With HSE06 + spin-orbit coupling, we obtain for free holes in Na₃AuO₂ in No. 136 (remark: The holes are so heavy that they may hop rather than move in bands, which the calculation assumes) a S (300 K, doping 1e+18 cm⁻³) of 683 μV K⁻¹, a S (300 K, doping 1e+19 cm⁻³) of 485 μV K⁻¹, a S (300 K, doping 1e+20 cm⁻³) of 289 μV K⁻¹ and a S (300 K, doping 1e+21 cm⁻³) of 108 μV K⁻¹. With HSE06 + spin-orbit coupling, we obtain for free holes in double perovskite Ba₂ScNbO₆ a S (300 K, doping 1e+18 cm⁻³) of 739 μV K⁻¹, a S (300 K, doping 1e+19 cm⁻³) of 541 μV K⁻¹, a S (300 K, doping 1e+20 cm⁻³) of 344 μV K⁻¹ and a S (300 K, doping 1e+21 cm⁻³) of 160 μV K⁻¹. Calculations on free holes in BaNb₂O₃(PO₄)₂ in No. 166 with r2SCAN + spin-orbit coupling yield a S (300 K, doping 1e+18 cm⁻³) of 746 μV K⁻¹, a S (300 K, doping 1e+19 cm⁻³) of 548 μV K⁻¹, a S (300 K, doping 1e+20 cm⁻³) of 350 μV K⁻¹ and a S (300 K, doping 1e+21 cm⁻³) of 153 μV K⁻¹. With HSE06, we obtain for free holes in PrCoAl₄ in No. 51 a S (300 K, doping 1e+18 cm⁻³) of -14 μV K⁻¹, a S (300 K, doping 1e+19 cm⁻³) of -13 μV K⁻¹, a S (300 K, doping 1e+20 cm⁻³) of -11 μV K⁻¹ and a S (300 K, doping 1e+21 cm⁻³) of 15 μV K⁻¹. Calculations on free holes in ScF₃ in No. 221 with HSE06 + spin-orbit coupling yield a S (300 K, doping 1e+18 cm⁻³) of 819 μV K⁻¹, a S (300 K, doping 1e+19 cm⁻³) of 621 μV K⁻¹, a S (300 K, doping 1e+20 cm⁻³) of 423 μV K⁻¹ and a S (300 K, doping 1e+21 cm⁻³) of 229 μV K⁻¹. With HSE06 + spin-orbit coupling, we obtain for free holes in Y₃Cu₃Sb₄ in No. 220 a S (300 K, doping 1e+18 cm⁻³) of 532 μV K⁻¹, a S (300 K, doping 1e+19 cm⁻³) of 336 μV K⁻¹, a S (300 K, doping 1e+20 cm⁻³) of 155 μV K⁻¹ and a S (300 K, doping 1e+21 cm⁻³) of 46 μV K⁻¹. With r2SCAN + spin-orbit coupling, we obtain for free holes in Mg₄B₆O₁₂S in No. 217 a S (300 K, doping 1e+18 cm⁻³) of 710 μV K⁻¹, a S (300 K, doping 1e+19 cm⁻³) of 512 μV K⁻¹, a S (300 K, doping 1e+20 cm⁻³) of 317 μV K⁻¹ and a S (300 K, doping 1e+21 cm⁻³) of 142 μV K⁻¹. With HSE06 + spin-orbit coupling, we obtain for n-type conduction in AgRhF₄ in No. 14 a S (300 K, doping 1e+18 cm⁻³) of -655 μV K⁻¹, a S (300 K, doping 1e+19 cm⁻³) of -457 μV K⁻¹, a S (300 K, doping 1e+20 cm⁻³) of -261 μV K⁻¹ and a S (300 K, doping 1e+21 cm⁻³) of -81 μV K⁻¹. With r2SCAN + spin-orbit coupling, we obtain for n-type conduction in LaYCu₂O₂S₂ in No. 99 a S (300 K, doping 1e+18 cm⁻³) of -392 μV K⁻¹, a S (300 K, doping 1e+19 cm⁻³) of -205 μV K⁻¹, a S (300 K, doping 1e+20 cm⁻³) of -94 μV K⁻¹ and a S (300 K, doping 1e+21 cm⁻³) of -30 μV K⁻¹. With HSE06 + spin-orbit coupling, we obtain for holes in γ′-GaSe in R-3m a S (300 K, doping 1e+18 cm⁻³) of 424 μV K⁻¹, a S (300 K, doping 1e+19 cm⁻³) of 232 μV K⁻¹, a S (300 K, doping 1e+20 cm⁻³) of 80 μV K⁻¹ and a S (300 K, doping 1e+21 cm⁻³) of 19 μV K⁻¹. Calculations on free holes in Ag₂Al₂TeSe₃ in No. 5 with r2SCAN + spin-orbit coupling yield a S (300 K, doping 1e+18 cm⁻³) of 497 μV K⁻¹, a S (300 K, doping 1e+19 cm⁻³) of 309 μV K⁻¹, a S (300 K, doping 1e+20 cm⁻³) of 172 μV K⁻¹ and a S (300 K, doping 1e+21 cm⁻³) of 90 μV K⁻¹. With r2SCAN + spin-orbit coupling, we obtain for n-type conduction in C₁₀H₆CaN₄O₄ in No. 141 a S (300 K, doping 1e+18 cm⁻³) of -706 μV K⁻¹, a S (300 K, doping 1e+19 cm⁻³) of -508 μV K⁻¹, a S (300 K, doping 1e+20 cm⁻³) of -310 μV K⁻¹ and a S (300 K, doping 1e+21 cm⁻³) of -112 μV K⁻¹. With r2SCAN + spin-orbit coupling, we obtain for n-type conduction in Cd₄OF₆ in No. 137 a S (300 K, doping 1e+18 cm⁻³) of -366 μV K⁻¹, a S (300 K, doping 1e+19 cm⁻³) of -179 μV K⁻¹ and a S (300 K, doping 1e+20 cm⁻³) of -52 μV K⁻¹. With HSE06 + spin-orbit coupling, we obtain for free holes in K₃(B₁₂H₁₂)Br in No. 166 a S (300 K, doping 1e+18 cm⁻³) of 719 μV K⁻¹, a S (300 K, doping 1e+19 cm⁻³) of 520 μV K⁻¹, a S (300 K, doping 1e+20 cm⁻³) of 323 μV K⁻¹ and a S (300 K, doping 1e+21 cm⁻³) of 127 μV K⁻¹. Calculations on electrons in MgOs3B4 in Cmcm with HSE06 + spin-orbit coupling yield a S (300 K, doping 1e+18 cm⁻³) of -1 μV K⁻¹, a S (300 K, doping 1e+19 cm⁻³) of -1 μV K⁻¹, a S (300 K, doping 1e+20 cm⁻³) of 0 μV K⁻¹ and a S (300 K, doping 1e+21 cm⁻³) of 2 μV K⁻¹. With r2SCAN + spin-orbit coupling, we obtain for n-type conduction in Ag₃TaSe₂S₂ in No. 35 a S (300 K, doping 1e+18 cm⁻³) of -626 μV K⁻¹, a S (300 K, doping 1e+19 cm⁻³) of -429 μV K⁻¹, a S (300 K, doping 1e+20 cm⁻³) of -242 μV K⁻¹ and a S (300 K, doping 1e+21 cm⁻³) of -80 μV K⁻¹. With HSE06 + spin-orbit coupling, we obtain for n-type conduction in ReNCl₄ in No. 79 a S (300 K, doping 1e+18 cm⁻³) of -599 μV K⁻¹, a S (300 K, doping 1e+19 cm⁻³) of -401 μV K⁻¹, a S (300 K, doping 1e+20 cm⁻³) of -210 μV K⁻¹ and a S (300 K, doping 1e+21 cm⁻³) of -69 μV K⁻¹. With r2SCAN + spin-orbit coupling, we obtain for n-type conduction in La₂HfO₅ in No. 62 a S (300 K, doping 1e+18 cm⁻³) of -426 μV K⁻¹, a S (300 K, doping 1e+19 cm⁻³) of -234 μV K⁻¹, a S (300 K, doping 1e+20 cm⁻³) of -91 μV K⁻¹ and a S (300 K, doping 1e+21 cm⁻³) of -70 μV K⁻¹. Calculations on free holes in Si₂Te₃S in No. 8 with HSE06 + spin-orbit coupling yield a S (300 K, doping 1e+18 cm⁻³) of 614 μV K⁻¹, a S (300 K, doping 1e+19 cm⁻³) of 418 μV K⁻¹, a S (300 K, doping 1e+20 cm⁻³) of 231 μV K⁻¹ and a S (300 K, doping 1e+21 cm⁻³) of 77 μV K⁻¹. With r2SCAN + spin-orbit coupling, we obtain for free holes in AgBiMo₂O₈ in No. 82 (remark: The holes are so heavy that they may hop rather than move in bands, which the calculation assumes) a S (300 K, doping 1e+18 cm⁻³) of 783 μV K⁻¹, a S (300 K, doping 1e+19 cm⁻³) of 584 μV K⁻¹, a S (300 K, doping 1e+20 cm⁻³) of 386 μV K⁻¹ and a S (300 K, doping 1e+21 cm⁻³) of 185 μV K⁻¹. Calculations on n-type conduction in Na₂Ga₂GeS₆ in No. 43 with HSE06 + spin-orbit coupling yield a S (300 K, doping 1e+18 cm⁻³) of -351 μV K⁻¹, a S (300 K, doping 1e+19 cm⁻³) of -168 μV K⁻¹, a S (300 K, doping 1e+20 cm⁻³) of -74 μV K⁻¹ and a S (300 K, doping 1e+21 cm⁻³) of -21 μV K⁻¹. With r2SCAN + spin-orbit coupling, we obtain for free holes in K₂ZnBr₄ in No. 4 a S (300 K, doping 1e+18 cm⁻³) of 586 μV K⁻¹, a S (300 K, doping 1e+19 cm⁻³) of 389 μV K⁻¹, a S (300 K, doping 1e+20 cm⁻³) of 203 μV K⁻¹ and a S (300 K, doping 1e+21 cm⁻³) of 71 μV K⁻¹. Calculations on electrons in TmMoO4Cl in C2/m with HSE06 yield a S (300 K, doping 1e+18 cm⁻³) of -537 μV K⁻¹, a S (300 K, doping 1e+19 cm⁻³) of -340 μV K⁻¹, a S (300 K, doping 1e+20 cm⁻³) of -158 μV K⁻¹ and a S (300 K, doping 1e+21 cm⁻³) of -41 μV K⁻¹. Calculations on electrons in gray As in R-3m with HSE06 + spin-orbit coupling yield a S (300 K, doping 1e+18 cm⁻³) of 9 μV K⁻¹, a S (300 K, doping 1e+19 cm⁻³) of 9 μV K⁻¹, a S (300 K, doping 1e+20 cm⁻³) of 10 μV K⁻¹ and a S (300 K, doping 1e+21 cm⁻³) of -23 μV K⁻¹.